DFT results

| Crystal | Space group | Case | Theory | Remark | Result |
|---|---|---|---|---|---|
| Sn2Ge2SeS7 | - | freestanding sheet | PBE+D3(BJ) | doubtful | conduction band minimum below the vacuum level 5.5 eV |
| SiSn | R3m | Sb substituting for Sn (site 4 of 5), 5% Sb | r²SCAN | - | DOS within ~0.4 eV of EF 0.114 states/eV per atom |